{"formula": "Sc6Al2PO11", "sg": "P1", "case": "far pair", "xc": "r2SCAN meta-GGA", "calculated widest DOS gap near the Fermi level EF [eV]": 2.110, "calculated energy separation between the highest filled and lowest empty states [eV]": 2.110}
{"formula": "cubic Y₂V₂O₇", "sg": "Fd3̄m", "case": "bismuth at the yttrium position, sublattice concentration 1/8", "xc": "HSE12s", "net spin magnetic moment per cell [μB]": 8, "largest atomic spin magnetic moment [μB]": 0.904}
{"formula": "CuSbS", "sg": "Pnma", "case": "(010) surface, 4.0 Å film", "xc": "SOGGA", "remark": "doubtful: it includes the strain energy of another functional's geometry", "specific surface energy [J/m²]": 0.43}
{"formula": "pyrite-type iridium dioxide", "case": "selenium at the iridium position, sublattice concentration 1/16", "xc": "r2SCAN meta-GGA", "remark": "doubtful", "substitutional energy [eV]": 2.19}
{"formula": "trigonal ordered Sn₀.₇₅Ge₀.₂₅S₀.₇₅Se₁.₂₅", "sg": "P3m1", "case": "neutral tin antisite on the sulfur site (site 1 of 3), 48-atom supercell", "xc": "HSE06 hybrid DFT", "calculated widest DOS gap near the Fermi level EF [eV]": 0.244, "calculated energy separation between the highest filled and lowest empty states [eV]": 0.000}
{"formula": "Mg₅CdS₆", "case": "slab cut parallel to the (010) plane, approx. thickness: 11 Å, orientation: {110} (parent cubic basis)", "xc": "SG4", "calculated minimum direct band gap [eV]": 1.529}
{"formula": "rhombohedral Au₂SnSb", "sg": "R3m", "case": "(112̄0) face, 10.3 Å thick", "xc": "HISS+SOC", "remark": "doubtful: it includes the strain energy of another functional's geometry", "specific surface energy [J/m²]": 0.33}
{"formula": "trigonal NaLiCuF₆", "sg": "P312", "xc": "r2SCAN+D3(BJ)-ATM", "magnetization M [Bohr magnetons per atom]": 0.11}
{"formula": "BaAuO2", "sg": "P63/mmc", "case": "S substituting for O, 1 in 16", "xc": "HSE06 hybrid DFT", "remark": "doubtful: the cells may be in different spin or electronic states, so their differences needn't come from the stated change", "substitutional energy [eV]": 0.76}
{"formula": "Zr2Ni4GaSb", "sg": "P-3m1", "xc": "r2SCAN meta-GGA", "density of electronic states g(E) within roughly 0.4 eV on either side of the Fermi level [states/eV per atom]": 0.504}
{"formula": "Sr3VSi2O8", "sg": "P-3m1", "case": "neutral V-on-Si antisite, 42-atom cell", "xc": "HSE06 hybrid DFT", "calculated energy separation between the highest filled and lowest empty states [eV]": 1.801, "net spin magnetic moment per cell [μB]": 10, "largest atomic spin magnetic moment [μB]": 2.587}
{"formula": "hexagonal HfCo₆As₄", "sg": "P6̄m2", "xc": "GGA-PBEsol", "density of electronic states g(E) within roughly 0.4 eV on either side of the Fermi level [states/eV per atom]": 0.742}